Within harmonic transition-state theory on rev-vdW-DF2, the reaction Rh(EtCp)(cod)* → Rh(cyclo[CH2CH2CHCHCH2CHCHCH])(EtCp)* + H* on Rh(111) precovered with 1.3 (EtCp) per nm² (1.57 nm² cell, cod: 1,5-cyclooctadiene) (remark: this method missed its lab check on clean surfaces' barriers; may be too fast, as any rise to the separated fragments isn't counted) is found to have a log10 of the forward rate constant in s⁻¹ (200 °C) of 7.9, a log10 of the forward rate constant in s⁻¹ (300 °C) of 8.8 and a log10 of the forward rate constant in s⁻¹ (400 °C) of 9.3. the reaction Ru(chd)(CO)3* → Ru(cyclo[CH2CHCHCHCHCH])(CO)3* + H* on Ru(10-15) precovered with 5.9 O per nm² (1.69 nm² cell, chd: 1,3-cyclohexadiene) was studied in harmonic transition-state theory on RPBE//rev-vdW-DF2 (remark: a ligand is bound by another atom than usual; the layer rearranges into a higher form than its reference, and a lower one may exist; an adsorbed state may be short-lived; the search may have missed a lower arrangement of the layer; may be too fast, as any rise to the separated fragments isn't counted; the reactant is unbound in this method, so this means little), where its log10 of the forward rate constant in s⁻¹ (200 °C) equals 0.0, its log10 of the forward rate constant in s⁻¹ (300 °C) equals 2.4 and its log10 of the forward rate constant in s⁻¹ (400 °C) equals 4.0. the surface reaction CH3CH2I_ads → CH3CHI_ads + H_ads on Mo(110) with 1.8 × 10¹⁴ cm⁻² of preadsorbed CH2CHCHCH2 (simulation cell of 1.12 nm² in the surface plane) was studied in harmonic transition-state theory on r2SCAN+rVV10//rev-vdW-DF2 (remark: the same calculation in rev-vdW-DF2 missed its lab check on clean surfaces' barriers; the layer has a lower arrangement that the search missed; only an estimate, as no saddle converged; may be too fast, as any rise to the separated fragments isn't counted; a reactant or product has no intact minimum; further bonds break past the saddle), where its log10 of the forward rate constant in s⁻¹ (200 °C) equals 12.2, its log10 of the forward rate constant in s⁻¹ (300 °C) equals 12.3 and its log10 of the forward rate constant in s⁻¹ (400 °C) equals 12.4. Within harmonic transition-state theory on optB88-vdW//rev-vdW-DF2, CH3OH* dissociation to CH3* + OH* on Ir(111) with 1.9 acac/nm² preadsorbed (1.61 nm² cell, acac: acetylacetonate) (remark: the same calculation in rev-vdW-DF2 missed its lab check on clean surfaces' barriers; the barrier may be too high, as the path starts above the reactants' lowest state; only an estimate, as no saddle converged) is found to have a log10 of the forward rate constant in s⁻¹ (200 °C) of -7.1, a log10 of the forward rate constant in s⁻¹ (300 °C) of -3.4, a log10 of the forward rate constant in s⁻¹ (400 °C) of -0.9, a log10 of the backward rate constant in s⁻¹ (300 °C, per site at unit coverages) of -6.2 and a log10 of the reaction probability per collision from the gas (300 °C, if the layer doesn't block it) of -13.7.